crystal  symmetry  method  remark  excess enthalpy over a mechanical mixture of P4/nmm TiMoN and P4/nmm TiNbN [meV atom⁻¹]
Ti4NbMo3N4  I4mm  AM05  doubtful: it includes the strain energy of another functional's geometry  29.99